DFT results

ordered NiSe0.5S0.5 (P-6m2, No. 187), under +1.8% shear between [1-100] and [0001] by PET-MAD-S 1.6 (machine-learned potential) -> E_strained − E_unstrained -0.016 meV atom⁻¹, shear component of the stress tensor 0.035 GPa
ordered Ge0.125Si0.875 (R3m, No. 160), biaxial ε∥ = +1.6%, (0001) plane by Tersoff (force field) -> E_strained − E_unstrained 6.884 meV atom⁻¹, average of the two in-plane principal stresses (tension taken as positive) 3.270 GPa
MgZnSi2O6 (R3, No. 146), (10-10) in-plane biaxial strain of +1.5%, no out-of-plane cell relaxation by rigid-ion Morse (force field) -> E_strained − E_unstrained 5.349 meV atom⁻¹, average of the two in-plane principal stresses (tension taken as positive) 5.869 GPa
ordered Hf0.5Ti0.5O2 (Pmmm, No. 47), biaxial ε∥ = -1%, (001) plane by PBEsol -> E_strained − E_unstrained 4.564 meV atom⁻¹, average of the two in-plane principal stresses (tension taken as positive) -6.208 GPa
MnCu3 (Cmmm, No. 65), +0.75% [010] uniaxial strain by SevenNet-0 (machine-learned potential) (remark: not the ground state) -> E_strained − E_unstrained 0.043 meV atom⁻¹, uniaxial stress σ (positive in tension) 0.161 GPa
WMoGeSi3 (Pm, No. 6), biaxial ε∥ = -1%, (001) plane by PET-MAD-S 1.6 (machine-learned potential) -> E_strained − E_unstrained 3.782 meV atom⁻¹, average of the two in-plane principal stresses (tension taken as positive) -4.479 GPa
In5AlN6 (P-4m2, No. 115), biaxial ε∥ = +2.25%, (001) plane by PET-OMAD-S (machine-learned potential) -> E_strained − E_unstrained 6.122 meV atom⁻¹, average of the two in-plane principal stresses (tension taken as positive) 2.929 GPa
HfNb2CN2 (P3m1, No. 156), (0001) in-plane biaxial strain of +3%, no out-of-plane cell relaxation by SevenNet-0 (machine-learned potential) -> E_strained − E_unstrained 39.02 meV atom⁻¹, average of the two in-plane principal stresses (tension taken as positive) 17.02 GPa
ThAu (Cmcm), -3% biaxial strain in the (001) plane by SevenNet-l3i5 (machine-learned potential) -> E_strained − E_unstrained 9.897 meV atom⁻¹, average of the two in-plane principal stresses (tension taken as positive) -1.942 GPa
Ti2Ta2Ru5Al (Amm2, No. 38), -1% [001] uniaxial strain by MACE-MPA-0 (machine-learned potential) -> E_strained − E_unstrained 1.184 meV atom⁻¹, uniaxial stress σ (positive in tension) -2.548 GPa
NaCu7O4 (C2/m, No. 12), under +1.5% shear between [010] and [001] by PBE -> E_strained − E_unstrained 0.044 meV atom⁻¹, shear component of the stress tensor 0.047 GPa
CdZn5S3Se3 (Cm), +1.5% biaxial strain in the (100) plane by PET-OMat-S (machine-learned potential) -> E_strained − E_unstrained 3.573 meV atom⁻¹, average of the two in-plane principal stresses (tension taken as positive) 1.629 GPa
InTeI, sheet, +3% uniaxial strain along a shortest lattice vector, other dimensions held by RPBE -> E_strained − E_unstrained 3.163 meV atom⁻¹, 2D uniaxial stress σ (positive in tension) 0.564 N/m
ordered HgS0.5Se0.5 (P-4m2, No. 115), biaxial ε∥ = -0.5%, (001) plane by PBEsol+D3 -> E_strained − E_unstrained 0.134 meV atom⁻¹, average of the two in-plane principal stresses (tension taken as positive) -0.174 GPa
Ge2Si5C (Pmm2, No. 25), under +1.8% shear between [010] and [001] by PET-OMat-S (machine-learned potential) -> E_strained − E_unstrained 1.418 meV atom⁻¹, shear component of the stress tensor 1.377 GPa
ordered FeAs0.5Sb0.5 (Amm2, No. 38), biaxial ε∥ = +1%, (001) plane by PET-OMat-S (machine-learned potential) -> E_strained − E_unstrained 1.829 meV atom⁻¹, average of the two in-plane principal stresses (tension taken as positive) 1.789 GPa
WMo3S7Se (P3m1, No. 156), ε = -4.5% along [1-100], all other strain components zero by PBE+D3(BJ) -> E_strained − E_unstrained 29.00 meV atom⁻¹, uniaxial stress σ (positive in tension) -12.07 GPa
H3TeCCl3 (P21/c), +2% uniaxial strain along [010], other dimensions held by rev-vdW-DF2 -> E_strained − E_unstrained 0.043 meV atom⁻¹, uniaxial stress σ (positive in tension) 0.262 GPa
In2Al4AsPSb4 (P3m1, No. 156), under +3.38% shear between [1-100] and [11-20] by RPBE (remark: doubtful: it includes the strain energy of another functional's geometry) -> E_strained − E_unstrained 2.639 meV atom⁻¹
ordered NbAs0.25P0.75 (C2, No. 5), biaxial ε∥ = +2.25%, (010) plane by PBE -> E_strained − E_unstrained 17.70 meV atom⁻¹, average of the two in-plane principal stresses (tension taken as positive) 7.482 GPa
stannite-type Cu2ZnSnS4, under +2.25% shear between [110] and [001] by PET-OMAD-S (machine-learned potential) -> E_strained − E_unstrained 1.269 meV atom⁻¹, shear component of the stress tensor 0.913 GPa
TiCoNi2Al2 (Amm2, No. 38), -0.8% [010] uniaxial strain by EAM (force field) (remark: doubtful: it relaxed to a cell whose proportions differ from the given one's by over 8%) -> E_strained − E_unstrained 0.169 meV atom⁻¹, uniaxial stress σ (positive in tension) -0.511 GPa
ordered HgSe0.5Te0.5 (R3m, No. 160), biaxial ε∥ = +2%, (10-10) plane by MACE-MPA-0+D3(BJ) (machine-learned potential) -> E_strained − E_unstrained 4.361 meV atom⁻¹, average of the two in-plane principal stresses (tension taken as positive) 1.077 GPa
WMoS2Se2 (P3m1, No. 156), -1% [11-20] uniaxial strain by PBE+D3(BJ) -> E_strained − E_unstrained 1.256 meV atom⁻¹, uniaxial stress σ (positive in tension) -2.120 GPa
ordered FeGe0.25Si0.75 (R3, No. 146), biaxial ε∥ = -1%, (0001) plane by PBEsol -> E_strained − E_unstrained 3.478 meV atom⁻¹, average of the two in-plane principal stresses (tension taken as positive) -4.827 GPa
RuO4 (P-43n), +2.4% biaxial strain in the (111) plane, other dimensions held by rev-vdW-DF2 -> E_strained − E_unstrained 0.305 meV atom⁻¹, average of the two in-plane principal stresses (tension taken as positive) 0.557 GPa
hexagonal LiO (P63/mmc), -1.5% biaxial strain in the (0001) plane by PET-OMat-S (machine-learned potential) -> E_strained − E_unstrained 2.721 meV atom⁻¹, average of the two in-plane principal stresses (tension taken as positive) -3.676 GPa
Ba2TiSnO6 (Fm-3m), +1.2% biaxial strain in the (001) plane by PET-OMat-S (machine-learned potential) -> E_strained − E_unstrained 3.260 meV atom⁻¹, average of the two in-plane principal stresses (tension taken as positive) 3.098 GPa
Ti3Ta3C4Si2 (P3m1, No. 156), biaxial ε∥ = +4.5%, (10-10) plane by PBEsol -> E_strained − E_unstrained 54.82 meV atom⁻¹, average of the two in-plane principal stresses (tension taken as positive) 15.44 GPa
CdHg2Te3 (Imm2, No. 44), (001) in-plane biaxial strain of +2.4%, no out-of-plane cell relaxation by LDA -> E_strained − E_unstrained 11.12 meV atom⁻¹, average of the two in-plane principal stresses (tension taken as positive) 2.080 GPa
Al2NP (P3m1, No. 156), biaxial ε∥ = -1%, (0001) plane by PET-MAD-S 1.6 (machine-learned potential) -> E_strained − E_unstrained 2.195 meV atom⁻¹, average of the two in-plane principal stresses (tension taken as positive) -2.402 GPa
In3GaN4 (C2/m), -0.8% biaxial strain in the (001) plane by GFN1-xTB (tight binding) -> E_strained − E_unstrained 1.619 meV atom⁻¹, average of the two in-plane principal stresses (tension taken as positive) -1.932 GPa